First-principles data

| Compound | Symmetry | Method | Debye temperature from elastic wave velocities [K] |
|---|---|---|---|
| orthorhombic SrAu$_{2}$SnS$_{4}$ | I222 | DFT (PBEsol) | 116.0 |
| monoclinic VNbO$_{4}$ | C2/m | PET-OMat-S (machine-learned potential) | 501.6 |
| orthorhombic ordered In$_{0.2}$Ga$_{0.8}$As$_{0.2}$Sb$_{0.8}$ | Imm2 | DFT (PBEsol) | 250.4 |
| orthorhombic TiV$_{3}$Ru$_{2}$Si$_{4}$ | Amm2 | PET-OMat-S (machine-learned potential) | 560.8 |
| orthorhombic MnCo$_{5}$ | Amm2 | SevenNet-l3i5 (machine-learned potential) | 492.4 |
| rhombohedral LiYPo$_{2}$ | R$\bar{3}$m | DFT (PBEsol) | 177.1 |
| tetragonal CsRbPdH$_{4}$ | I$\bar{4}$m2 | HSE06 hybrid DFT | 148.5 |
| rhombohedral BaRh$_{2}$In | R$\bar{3}$m | DFT (PBEsol) | 218.0 |
| Ba2PbSrO4 | Cmmm | MACE-MPA-0 (machine-learned potential) | 296.5 |
| orthorhombic SrInSn$_{4}$ | Immm | DFT (PBEsol) | 190.8 |
| tetragonal Ba$_{2}$SrSnO | P4/mmm | AM05 | 246.8 |
| tetragonal La$_{2}$Zr$_{2}$O$_{5}$Te$_{2}$ | I4/mmm | DFT (PBEsol) | 328.7 |